{"formula": "(100) CuFrO surface", "sg": "No. 63", "case": "thickness t = 15.2 Å", "xc": "MS0", "ionization potential (IP) [eV]": 2.38}
{"formula": "FePdPt4", "case": "slab cut parallel to the (101) plane, around 11 Å in thickness", "xc": "HSE12s", "calculated band gap [eV]": 0.00}
{"formula": "HfN6Ta2Zr3", "sg": "No. 8", "case": "point defect O_N (next to 2 Hf, 2 Ta and 2 Zr), 1 out of 18", "xc": "HSE06", "DOS near E_F (about ±0.4 eV) [states/eV per atom]": 0.284}
{"formula": "(010) La6NS2Se3 surface", "sg": "No. 12", "case": "thickness t = 12.3 Å", "xc": "WC", "E_vac − E_F [eV]": 2.38}
{"formula": "Re2STe3", "sg": "P-1", "case": "sheet, 1 layer", "xc": "mTASK", "calculated direct band gap [eV]": 1.501}
{"formula": "Pd3S8V2", "sg": "No. 164", "case": "two-dimensional structure, 1-layer-thick film", "xc": "rVV10", "formation enthalpy [eV/atom]": -0.58}
{"formula": "Ti2TaAl9", "sg": "P-1", "case": "Cd substituting for Al (site 3 of 4), 1 in 18", "xc": "r²SCAN", "substitution energy [eV]": 1.44}
{"formula": "BaTaRuAs2", "sg": "I-4m2", "case": "Si substituting for As, 1 in 10", "xc": "GGA-PBEsol", "substitution energy [eV]": 0.64}
{"formula": "Ag2WSe4", "case": "sheet", "xc": "r²SCAN", "ionization potential (IP) [eV]": 5.34}
{"formula": "(110) Hf3Se4 surface", "sg": "No. 12", "case": "thickness t = 13.7 Å", "xc": "r²SCAN", "E_vac − E_F [eV]": 4.13}
{"formula": "MnNi3Rh3Ta", "sg": "No. 38", "xc": "BEEF-vdW", "magnetic moment per atom [Bohr magnetons per atom]": 0.61}
{"formula": "MgZnSe2", "sg": "Pna21", "xc": "r2SCAN+rVV10", "harmonic mean of the directional hole effective masses [m_e]": 0.456}
{"formula": "Cu2O4SnZn", "sg": "No. 25", "case": "point defect Ga_Zn, 1 out of 4", "xc": "PET-OMat-S (machine-learned potential)", "remark": "doubtful: it includes the strain energy of another functional's geometry", "substitution energy [eV]": -0.33}
{"formula": "Rh4Pt", "sg": "I4/m", "case": "(100) surface, 9.0 Å film", "xc": "r2SCAN+SOC", "remark": "doubtful: it includes the strain energy of another functional's geometry", "E_surf [J/m²]": 2.59}
{"formula": "Al6Cu2NiPt", "sg": "No. 8", "xc": "r²SCAN", "DOS near E_F (about ±0.2 eV) [states/eV per atom]": 0.185}
{"formula": "(100) Ga2TiZr2 surface", "sg": "No. 127", "case": "thickness t = 3.5 Å", "xc": "HSE06", "E_vac − E_F [eV]": 3.87}
{"formula": "A15 AlNb3", "sg": "No. 223", "xc": "LDA", "DOS near E_F (about ±0.4 eV) [states/eV per atom]": 1.261}
{"formula": "(110) MoTa3W2 surface", "sg": "No. 123", "case": "thickness t = 4.5 Å", "xc": "GGA-PBEsol", "E_surf [J/m²]": 3.11}
{"formula": "PdTl2", "sg": "I4/mcm", "case": "(101) surface, 4.4 Å film", "xc": "r²SCAN", "E_surf [J/m²]": 0.57}
{"formula": "ClCrCs2I5In", "sg": "No. 107", "xc": "LDA", "remark": "not the ground state", "largest atomic spin magnetic moment [Bohr magnetons]": 3.396}
{"formula": "Ag2AlCu2", "sg": "No. 156", "case": "point defect Au_Cu (site 4 of 4), dopant: Au, 6.25%", "xc": "r²SCAN", "DOS near E_F (about ±0.4 eV) [states/eV per atom]": 0.261}
{"formula": "ε-Al8Fe5", "case": "point defect In_Al (11-fold site), 1 out of 16", "xc": "r²SCAN", "DOS near E_F (about ±0.4 eV) [states/eV per atom]": 0.377, "DOS spin polarization near E_F [%]": -36.85, "net spin magnetic moment per cell [Bohr magnetons]": 16.62, "largest atomic spin magnetic moment [Bohr magnetons]": 2.326}
{"formula": "Cl2O4PbSb2Sn", "sg": "No. 38", "xc": "GGA-PBEsol", "B_0 [GPa]": 58}
{"formula": "Ag4Hg2SiGeS6Te2", "sg": "Pm", "xc": "HSE06", "cell volume per atom [Å^3/atom]": 24.9}
{"formula": "Cd3ZnS3Se", "sg": "Amm2", "case": "neutral S vacancy (next to 3 Cd and 1 Zn), 32-atom cell", "xc": "r²SCAN", "calculated widest band gap in the vicinity of the Fermi level [eV]": 1.850, "calculated ε(lowest unoccupied) − ε(highest occupied) [eV]": 1.850}
{"formula": "CdHgS4Zn2", "sg": "No. 82", "case": "neutral point defect Hg_Cd, 32-atom simulation cell", "xc": "r²SCAN", "average outward breathing displacement of the defect's nearest neighbours [Å]": 0.020, "maximum displacement of a host atom from its unrelaxed position [Å]": 0.021}
{"formula": "Sr2OTe", "sg": "Cmcm", "case": "Sb substituting for Te, 1 in 8", "xc": "HSE06", "substitution energy [eV]": 2.25}
{"formula": "rhombohedral graphite (C)", "sg": "No. 166", "case": "point defect Cl_C, 1 out of 64", "xc": "HSE06", "remark": "doubtful: it includes the strain energy of another functional's geometry", "substitution energy [eV]": 8.87}
{"formula": "F2I2O6Sn", "sg": "No. 4", "case": "neutral point defect V_I (site 2 of 2), vs. pure elements, 44 atoms/cell", "xc": "r2SCAN+D3(BJ)", "remark": "doubtful", "ΔE_f [eV]": 4.14}
{"formula": "I6Rb2Re", "sg": "No. 225", "xc": "SevenNet-l3i5+D3(BJ) (machine-learned potential)", "remark": "not the ground state", "lowest optical phonon frequency at Γ (imaginary shown as negative) [cm^-1]": 13.32}
{"formula": "Hf2Ta3", "case": "slab cut parallel to the (001) plane, approximately 9 Å thick, {433} in cubic notation, with scandium replacing the outermost hafnium", "xc": "vdW-DF2", "DOS near E_F (about ±0.2 eV) [states/eV per atom]": 1.124}
{"formula": "(11-20) C2CuNZr4 surface", "sg": "No. 166", "case": "thickness t = 6.6 Å", "xc": "SOGGA", "remark": "doubtful: it includes the strain energy of another functional's geometry", "E_surf [J/m²]": 2.67}